First-principles data

formula  symmetry  system  functional  relative energy taking the Cm atomic ordering with 38% unlike-species pairs as zero [meV/atom]
Sn2S3Se  Cm  Cm order with 33% unlike pairs  r2SCAN+rVV10  -0.846